crystal & space group & functional & conduction-band effective mass [mₑ] \\
\hline
CaH4O2Br2 & C2/m & r2SCAN & 0.44 \\
BaMgC2O6 & R-3 & HSEsol & 0.91 \\